First-principles data

HSE06-D3(BJ)//r2SCAN+rVV10 gives an inhibitor layer of 1,2-ethanedithiol (bound by ethanedithiol → C2H5S2* + H*, opening a bond of the surface) on amorphous SiO2 with 4.1 OH per nm² (1.45 nm² cell) (remark: r2SCAN+rVV10 missed its lab check on layers' densities and losses; one patch of a glass that a learned potential made; sensitive to the site; the slab has a lower form; this layer may not form) a mean reaction energy of the molecules added between 0 and 0.7 per nm² of -1.42 eV, a mean reaction energy of the molecules added between 0.7 and 1.4 per nm² of -0.12 eV, a mean reaction energy of the molecules added between 1.4 and 2.1 per nm² of -0.44 eV, a mean reaction energy of the molecules added between 2.1 and 2.8 per nm² of -0.34 eV, a mean reaction energy of the molecules added between 2.8 and 3.4 per nm² of -0.49 eV and a mean reaction energy of the molecules added between 3.4 and 4.1 per nm² of 0.03 eV.
r2SCAN on r2SCAN+rVV10 geometries predicts that a C atom (in C6H18N3Ti; bonded to 3 H and N; C-N 1.44 Å) of the adsorbed product of the step Ti(NMe2)4 → Ti(NMe2)3* + NMe2* on bare Ru(0001) (coverage 0.99 per nm²) (remark: the product may have lower forms; the hole is probably overscreened in this small cell) has a Bader charge of C with the core hole (hole charge included) of -0.75 e and a Bader electrons gained by the adsorbate upon core-hole creation (overestimates the charge transfer) of 0.66.
r²SCAN gives V_O defect in amorphous InGaZnO4 with a low density of 4.75 g/cm³ (structure 3, 168 atoms per cell, E_F = E_C, μ = ½E(O2)) (remark: a learned potential made the glass; not checked against measurements) an E_f + E_m (lowest formation energy, long-range migration barrier), q = +2 of 4.02 eV.
RPBE predicts that Cu cluster with 4 atoms on Mo(110) (most stable structure located, not reacted with the substrate) (remark: the same calculation in r2SCAN+rVV10 missed its lab check) has an E_b/n relative to isolated adatoms (positive = attractive) of 0.16 eV, an E_(N−1) + E_1 − E_N (adsorbed clusters and isolated adatom) of 0.27 eV, an energy per metal atom referenced to the bulk phase of the metal of -0.07 eV, an E_b = (E_slab + n E_atom − E_cluster/slab)/n of 3.11 eV and a ΔE of fission into supported clusters of size 2 and 2 of 0.32 eV.
LAK on r2SCAN geometries gives an O atom (bonded to 1 In, 1 Ga and 1 Zn; 3.90 Å from the defect) at an O vacancy holding one H (charge +1; as H on metal; the missing O was bonded to 2 In and 2 Ga; nearest metals Ga at 2.1 Å, In at 2.2 Å, In at 2.2 Å, Ga at 2.4 Å and In at 3.5 Å) in In-Ga-Zn oxide (amorphous, 3:2:1 metal atomic ratio) (remark: such values missed their lab check; a learned potential made the glass; the sign means little, as η is near 1) an oxygen-17 quadrupolar coupling C_Q of -3.74 MHz.
r2SCAN+rVV10//rev-vdW-DF2 predicts that the Sc-Al compound Sc2Al [No. 194] (remark: counts from a magnetic state of an element, which rev-vdW-DF2 finds nonmagnetic) has a ΔE_f of -0.39 eV atom⁻¹.
GGA-PBEsol gives the Ca-Au-Bi compound CaAuBi [No. 186] (r2SCAN-relaxed structure) (remark: without dispersion, so weakly bound layers or chains may lie too far apart) a mean Fermi velocity v_F of 5.70 ×10⁵ m/s.
scalar-relativistic MP2 predicts that the titanium–zinc neutral-atom pair in isolation (lowest state found, E(AB) − E(A) − E(B)) (remark: not checked against measurements) has an interaction potential at an internuclear distance of 0.2 Å of 11987.6 eV, an interaction potential at an internuclear distance of 0.25 Å of 7279.9 eV, an interaction potential at an internuclear distance of 0.3 Å of 4696.2 eV, an interaction potential at an internuclear distance of 0.35 Å of 3202.9 eV, an interaction potential at an internuclear distance of 0.4 Å of 2285.6 eV and an interaction potential at an internuclear distance of 0.45 Å of 1634.7 eV.
HSE gives the F_O-Si_In complex in cubic diindium trioxide (ground-state configuration in each charge state) (remark: not checked against measurements) a min eig(P_ij), elastic dipole tensor, q = +2, E_F − E_VBM = 0 (positive for expansion) of -10.2 eV, an intermediate principal component of the defect elastic dipole in charge state +2, Fermi energy at the valence-band maximum, positive for a defect that expands the host of -6.3 eV and a largest principal elastic dipole component, q = +2, Fermi level referenced to and set at the VBM (positive sign for lattice dilation) of -3.1 eV.
GGA-PBEsol predicts that the band of the wag of SiH2 bonded to Cl and Ge (one mode per cell) at the reacting site after the step SiH2Cl2(g) → SiH2Cl* + Cl* (at neighbouring atoms of two dimers in one row (bare Ge and bare Ge)) on Si(001)-2×1 with all other surface sites capped by H (slab model with a cell area of 2.4 nm²) (remark: not checked against measurements; the product may have lower forms) has an IR intensity per cell with the field normal to the surface of 80 km/mol.
r2SCAN-D4//ωB97X-D3(BJ) gives dissociative electron attachment to gas-phase AlF(NH2)2 forming NH2⁻ and AlF(NH2) (remark: not checked against measurements) a thermochemical threshold at 0 K of 3.80 eV.
optB88-vdW on rev-vdW-DF2 geometries predicts that an ordered monolayer of the amine C12H27N (R-NH2 → RNH2*, R = dodecyl) on clean (001) surface of monoclinic HfO2 (Γ = 3.79 molecules nm⁻², 1/cell) (remark: not checked against measurements) has a per-molecule reaction energy ΔE_r (from the uncoated surface and gaseous reactant, ΔE_r < 0 favorable) of -2.98 eV.
GGA-PBEsol gives wurtzite Ga0.75Sc0.25N with 4.17% B on the cation sublattice (fully relaxed, single Ga34Sc12B2N48 SQS, single domain) (remark: the same calculation in r2SCAN+rVV10 missed its lab check) a 33 component of the piezoelectric strain tensor d of 9.1 pm/V, a 31 component of the piezoelectric strain tensor d of -3.7 pm/V, a 15 component of the piezoelectric strain tensor d of -3.0 pm/V and a thin-film piezoelectric coefficient d33,f along c, substrate-clamped of 5.70 pm/V.
rev-vdW-DF2 gives F2 on Ir(111) bearing a (2×2) quarter layer of O at fcc sites (coverage 0.98 per nm², reacted: split into 2 × F (on Ir), 1 F-F bond opened) (remark: not checked against measurements) an energy of reactive adsorption from the gas phase, negative for exothermic adsorption of -5.13 eV.
r²SCAN predicts that an unsupported (110) film with a thickness of 1.21 nm, made of NiAl (nickel monoaluminide) [No. 221] (6-layer slab) (remark: not checked against measurements) has a formation energy per atom relative to the parent bulk crystal at 0 K of 0.215 eV atom⁻¹ and an excess energy per unit nominal surface area at 0 K of 1.78 J/m^2.
ωB97M-V without VV10//ωB97X-D3(BJ) predicts that gaseous AlF3(PMe3) (name: trifluoro(trimethylphosphine)aluminium) has a dipole moment of 7.54 D.
scalar-relativistic r2SCAN gives the yttrium–iodine neutral-atom pair in isolation (spin-polarized (unrestricted), lowest state found) a twice the total spin projection (2S_z) at 0.8 Å of 0.00, a twice the total spin projection (2S_z) at 0.9 Å of 0.00, a twice the total spin projection (2S_z) at 1 Å of 0.00, a twice the total spin projection (2S_z) at 1.1 Å of 0.00, a twice the total spin projection (2S_z) at 1.2 Å of 2 and a twice the total spin projection (2S_z) at 1.5 Å of 4.
r2SCAN + SOC + Boltzmann transport with a constant mean free path predicts that Li2AuSn2 [I41/amd] (r2SCAN structure) (remark: the same calculation in r2SCAN missed its lab check) has an ordinary R_H (B ∥ a, B → 0, 295 K) of 6.72 ×10⁻¹⁰ m³/C, a low-field ordinary Hall coeff. (295 K, B ∥ c, n-type negative) of 1.55 ×10⁻¹⁰ m³/C and an ordinary R_H at 295 K (low-field limit, directional average, negative if electron-like) of 5.00 ×10⁻¹⁰ m³/C.
r2SCAN-D4//PBE0-D3(BJ) gives the gas-phase reaction GaEt3(NH3) → GaEt3 + NH3 (remark: this method missed its lab check) a bond strength as the dissociation enthalpy at T = 298 K of 68.9 kJ/mol.
ωB97M-V//ωB97X-D3(BJ) gives the post-reaction complex of the abstraction MoI4 + H → MoI3 + HI in the gas phase (multiplicity = 4) (remark: not checked against measurements) an enthalpy relative to the separated reactants at 298 K of -119.7 kJ/mol.
ωB97M-V/C-PCM//B3LYP-D4 gives the aqueous cleavage of the Si-H bond of Si-H on the dimer of a nine-atom cage cut from Si(100) and capped with H (a cluster model of silicon) by HF (reactants plus 3 explicit H2O, etchant conc. 1 M, direct non-adduct route) (remark: this method missed its lab check; the change with temperature is unreliable) a log10 of the reaction rate per bond in 1/s from the Eyring equation at 80 °C with 1 M etchant of -7.8.
r²SCAN predicts that an O vacancy near the interface of amorphous HfO2 on amorphous SiO2 (0.8 Å into the amorphous SiO2 from interface 1, total charge 0, reaction: the O vacancy + H2 → 2 H on its cations) (remark: one path at one site in one model; the bonds that change differ from those named; may include a change elsewhere in the stack; only H's modes are counted; not checked against measurements) has a ZPE correction to the forward barrier (H) of 0.052 eV, a zero-point correction to the forward migration or reaction barrier for ²H of 0.037 eV, a zero-point correction to the reverse barrier with hydrogen of -0.120 eV, a ZPE correction to the reverse activation energy (D) of -0.085 eV, a ZPE correction to the reaction energy (H) of 0.172 eV and a ZPE correction to the reaction energy (D) of 0.121 eV.
transition-state theory on r2SCAN+rVV10 gives the etch step (*Ge)2GeF2 + HF(g) → (*Ge)GeF3 + *GeH (HF breaking the Ge-Ge back bond; once the site has reacted with 1 HF) on Ge(111), with one H on each top Ge atom (1.25 nm² cell) (remark: this method missed its lab check on barriers) a log₁₀[r(1 Torr, 25 °C)/s⁻¹] for reaction from the gas phase (r per free site) of -15.3, a log₁₀[r(1 Torr, 250 °C)/s⁻¹] for reaction from the gas phase (r per free site) of -7.6, a log₁₀[r(1 Torr, 600 °C)/s⁻¹] for reaction from the gas phase (r per free site) of -3.3, a base-10 logarithm of the first-order rate constant in s⁻¹ for reaction of the adsorbed reactant at 25 °C of -12.4, a base-10 logarithm of the first-order rate constant in s⁻¹ for reaction of the adsorbed reactant at 250 °C of -1.9 and a base-10 logarithm of the first-order rate constant in s⁻¹ for reaction of the adsorbed reactant at 600 °C of 3.8.
r²SCAN gives the Tc_Mg defect in MgO (magnesium monoxide) (ground-state configuration in each charge state) (remark: not checked against measurements) a (+1/0) level relative to the valence band maximum of 3.42 eV, a rate of change with pressure of E_T − E_V for the (+1/0) level of -1 meV/GPa and a d[E_C − ε(+1/0)]/dP of 62 meV/GPa.